DFT results

An O atom (neighbours In at 2.12 Å (which has 6 O), In at 2.14 Å (3 O), Zn at 2.15 Å (4 O), In at 2.20 Å (5 O); 2.47 Å from the defect) at an O vacancy with one H 3.6 Å away (charge 0; as H on metal; the missing O was bonded to 3 In; the metals nearest to the vacant site are In at 2.0 Å, In at 2.0 Å, In at 2.7 Å, In at 3.4 Å and In at 3.5 Å) in amorphous In-Zn mixed oxide with a molar In-to-Zn ratio of 2:1 was studied in HSE06 on r2SCAN geometries (remark: a learned potential made the glass; it may ionize in a larger cell; this form is never the stable one in HSE06), where its s-orbital spin population in the atom's PAW sphere equals 0.004 electrons and its n_p↑ − n_p↓ within the atomic PAW sphere equals 0.037 electrons.
Within LAK on r2SCAN geometries, an H atom (neighbours Ga at 1.57 Å (which has 3 O), In at 2.17 Å (5 O); nearest O at 2.54 and 2.72 Å) at an O vacancy with one H 3.6 Å away (charge 0; as H on metal; the missing O was bonded to 1 In, 2 Ga and 1 Zn; the metals nearest to the vacant site are Ga at 1.8 Å, Zn at 2.7 Å, Ga at 3.0 Å, Ga at 3.4 Å and Ga at 3.7 Å) in InGaZnO4 (amorphous, low density, 4.75 g/cm³) (remark: a learned potential made the glass; this form is never the stable one in HSE06) is found to have a s-orbital spin population in the atom's PAW sphere of 0.002 electrons.
Within HSE06 on r2SCAN geometries, an In atom (neighbours O at 2.07, 2.08, 2.08, 2.23 and 2.38 Å; nearest metal In at 2.97 Å; 6.09 Å from the defect) at an O vacancy holding one H (charge 0; as H on metal; the missing O was bonded to 2 In and 1 Zn; nearest metals Zn at 1.8 Å, In at 1.8 Å, In at 3.3 Å, Ga at 3.5 Å and In at 3.5 Å) in amorphous mixed oxide of indium, gallium and zinc in the atomic proportions 4:2:3 (remark: a learned potential made the glass; it may ionize in a larger cell; this form is never the stable one in HSE06) is found to have a s-orbital spin population in the atom's PAW sphere of 0.002 electrons, a n_p↑ − n_p↓ within the atomic PAW sphere of 0.000 electrons and a d spin density integrated over the atom's PAW sphere of 0.001 electrons.
Within r2SCAN, an O atom (neighbours Ga at 1.92 Å (which has 5 O), Ga at 1.99 Å (6 O), Ga at 2.11 Å (5 O), In at 2.30 Å (4 O); 3.49 Å from the defect) at an O vacancy holding one H (charge 0; as H on metal; the missing O was bonded to 1 In and 2 Ga; nearest metals Ga at 2.0 Å, Ga at 2.3 Å, In at 2.4 Å, In at 2.7 Å and In at 3.5 Å) in amorphous In-Ga oxide (In:Ga = 1:1) (remark: a learned potential made the glass; this form is never the stable one in HSE06) is found to have a s-orbital spin population in the atom's PAW sphere of 0.005 electrons and a n_p↑ − n_p↓ within the atomic PAW sphere of 0.065 electrons.
A Ga atom (neighbours O at 1.85, 1.85 and 1.89 Å; nearest metal Ga at 2.82 Å; 1.41 Å from the defect) with the most spin in its sphere at an O vacancy with one H 2.9 Å away (charge 0; as H on metal; the missing O was bonded to 3 Ga; the metals nearest to the vacant site are Ga at 1.4 Å, Ga at 1.8 Å, Ga at 2.6 Å, Ga at 3.4 Å and Ga at 3.5 Å) in Ga2O3 (amorphous) was studied in HSE06 on r2SCAN geometries (remark: a learned potential made the glass; this form is never the stable one in HSE06), where its s-orbital spin population in the atom's PAW sphere equals 0.115 electrons, its n_p↑ − n_p↓ within the atomic PAW sphere equals 0.111 electrons and its d spin density integrated over the atom's PAW sphere equals 0.011 electrons.
Within r2SCAN, an H atom (neighbours Ga at 1.56 Å (which has 2 O), Ga at 1.96 Å (4 O); nearest O at 2.30 and 2.50 Å) at an O vacancy with one H 2.5 Å away (charge 0; as H on metal; the missing O was bonded to 1 Ga and 2 Zn; the metals nearest to the vacant site are Ga at 1.6 Å, Zn at 1.7 Å, Zn at 2.3 Å, Ga at 3.2 Å and Ga at 3.4 Å) in amorphous Ga-Zn mixed oxide with a molar Ga-to-Zn ratio of 1:1 (remark: a learned potential made the glass; this form is never the stable one in HSE06) is found to have a s-orbital spin population in the atom's PAW sphere of 0.041 electrons.
An O atom (neighbours Zn at 1.90 Å (which has 2 O), Ga at 1.97 Å (5 O), Zn at 2.07 Å (3 O), Zn at 2.16 Å (5 O); 2.45 Å from the defect) at an O vacancy with one H 3.4 Å away (charge 0; as H on metal; the missing O was bonded to 1 Ga and 3 Zn; the metals nearest to the vacant site are Zn at 1.8 Å, Ga at 1.8 Å, Zn at 2.9 Å, Zn at 3.4 Å and Zn at 3.4 Å) in amorphous mixed oxide of indium, gallium and zinc in the atomic proportions 1:1:2 was studied in LAK on r2SCAN geometries (remark: a learned potential made the glass; this form is never the stable one in HSE06), where its s-orbital spin population in the atom's PAW sphere equals 0.004 electrons and its n_p↑ − n_p↓ within the atomic PAW sphere equals 0.052 electrons.
Within LAK on r2SCAN geometries, an O atom (neighbours In at 2.10 Å (which has 6 O), In at 2.22 Å (4 O), In at 2.32 Å (6 O), In at 2.36 Å (6 O); 2.91 Å from the defect) at an O vacancy with one H 2.4 Å away (charge 0; as H on metal; the missing O was bonded to 1 In and 2 Ga; the metals nearest to the vacant site are In at 1.8 Å, In at 2.4 Å, Ga at 2.6 Å, Zn at 3.0 Å and Ga at 3.5 Å) in amorphous mixed oxide of indium, gallium and zinc in the atomic proportions 2:1:1 (remark: a learned potential made the glass; this form is never the stable one in HSE06) is found to have a s-orbital spin population in the atom's PAW sphere of 0.008 electrons and a n_p↑ − n_p↓ within the atomic PAW sphere of 0.122 electrons.
An H atom (neighbours In at 1.87 Å (which has 5 O), In at 1.96 Å (6 O); nearest O at 2.39 and 2.44 Å) at an O vacancy with one H 2.5 Å away (charge 0; as H on metal; the missing O was bonded to 1 In and 3 Ga; the metals nearest to the vacant site are Ga at 1.8 Å, Ga at 2.0 Å, Ga at 2.3 Å, In at 2.6 Å and Ga at 3.2 Å) in amorphous In-Ga mixed oxide with a molar In-to-Ga ratio of 1:2 was studied in LAK on r2SCAN geometries (remark: a learned potential made the glass; this form is never the stable one in HSE06), where its s-orbital spin population in the atom's PAW sphere equals 0.012 electrons.
Within r2SCAN, an O atom (neighbours Ga at 1.87 Å (which has 4 O), Ga at 1.87 Å (4 O), Ga at 2.27 Å (5 O); 2.55 Å from the defect) at an O vacancy holding one H (charge 0; as H on metal; the missing O was bonded to 3 Ga; nearest metals Ga at 2.1 Å, Ga at 2.3 Å, Ga at 2.5 Å, Ga at 3.2 Å and In at 3.4 Å) in amorphous In-Ga oxide (In:Ga = 1:5) (remark: a learned potential made the glass; this form is never the stable one in HSE06) is found to have a s-orbital spin population in the atom's PAW sphere of 0.009 electrons and a n_p↑ − n_p↓ within the atomic PAW sphere of 0.061 electrons.
Within HSE06 on r2SCAN geometries, an In atom (neighbours O at 2.07, 2.08, 2.15 and 2.18 Å; nearest metal In at 3.16 Å; 1.89 Å from the defect) with the most spin in its sphere at an O vacancy with one H 4.0 Å away (charge 0; as H on metal; the missing O was bonded to 3 In and 1 Ga; the metals nearest to the vacant site are In at 1.8 Å, In at 1.9 Å, In at 2.5 Å, In at 3.3 Å and In at 3.4 Å) in amorphous mixed oxide of indium, gallium and zinc in the atomic proportions 4:1:1 (remark: a learned potential made the glass; it may ionize in a larger cell; this form is never the stable one in HSE06) is found to have a s-orbital spin population in the atom's PAW sphere of 0.066 electrons, a n_p↑ − n_p↓ within the atomic PAW sphere of 0.049 electrons and a d spin density integrated over the atom's PAW sphere of 0.012 electrons.